At the DFT-r2SCAN level, Ga4Pt2CaSr in Amm2, orthorhombic shows a permittivity at 633 nm (ε1) of -5.6 and a permittivity at 633 nm (ε2) of 16. At the r²SCAN+rVV10 level, C15H11NO2S6 in P-1, triclinic shows an energy above hull of 306 meV/atom, a cohesive energy of 4.83 eV/atom and a density of 1.74 g/cm³. According to r²SCAN+U, RhCoCa2O6 in P-1, triclinic has a quadrupole coupling size (Co) of 144 MHz, a highest NQR line (Co) of 30.8 MHz, a field gradient Vzz (Rh) of -4.43 ×10²¹ V/m² and a field gradient's asymmetry (Rh) of 0.20. According to DFT-HSE06, RhKRbF6 in P3m1, trigonal has a calculated band gap of 2.3 eV. According to DFT-r2SCAN, Cm2SnS5 in Pbam has a net moment of 0.00 μB per formula unit. At the DFT-r2SCAN level, Ti6FeNi in I4/mmm shows a shear modulus of 62.4 GPa, a Young's modulus of 161 GPa, a Poisson ratio of 0.29, a density of 5.51 g/cm³, a hydrostatic bulk modulus of 126 GPa and a universal anisotropy index of 0.25. At the r²SCAN+rVV10 level, Ag2YTe3 in C2/m, monoclinic shows a plasma frequency of 2.19 eV, a rms Fermi velocity of 3.48 ×10⁵ m/s, a resistivity times mean free path of 37.1 ×10⁻¹⁶ Ω m², a lowest plasma frequency of 1.50 eV, a highest plasma frequency of 3.01 eV and a resistivity times mean free path along best axis of 19.4 ×10⁻¹⁶ Ω m². According to r²SCAN shifted to the HSE06 gap + spin-orbit coupling, BiCd4O10B3 in Cm, monoclinic has a refractive index at long wavelengths of 1.98, an electronic permittivity of 3.91, a refractive index at 589 nm of 2.03, a birefringence at long wavelengths of 0.043, a birefringence at 589 nm of 0.048 and a Abbe number of 22. According to DFT-r2SCAN, barium carbonate in C2/m, monoclinic has a mean electron effective mass of 0.86 electron masses. According to DFT-r2SCAN, Ni9CaSr2 in R-3m, rhombohedral has a site moments (Sr) of -0.05 μB and a site moments (Ca) of -0.04 μB. According to DFT-r2SCAN, Ir4Ca2Ge3As in P-4m2, tetragonal has a permittivity at 633 nm (ε1) of -5.9 and a permittivity at 633 nm (ε2) of 18. At the DFT-r2SCAN level, Fe2TiAl in P4/mmm shows a states at the Fermi level of 0.52 per eV per atom. At the r²SCAN+rVV10 shifted to the HSE06 gap level, C2H8Cl2N4O2Zn in P-1, triclinic shows an onset of direct absorption at 1 per μm of 6.77 eV, a calculated onset above band gap of 0.32 eV, an onset of direct absorption at 10 per μm of 7.10 eV, a direct absorption at 589 nm of 0.00 per μm and an efficiency of an ideal solar cell 0.5 μm thick by direct absorption of 0.0 %. At the r²SCAN+rVV10 level, Tl2SiS3 in C2/m, monoclinic shows a volume of 26 Å³ per atom. At the DFT-r2SCAN level, Tl3CdLi8 in Cm, monoclinic shows a field gradient Vzz (Cd) of 4.04 ×10²¹ V/m² and a field gradient's asymmetry (Cd) of 0.25. According to DFT-r2SCAN, TaY2La3N6 in C2/m, monoclinic has a wavelength (dip in reflectance) of 690 nm and a reflectance (dip in reflectance) of 9 %.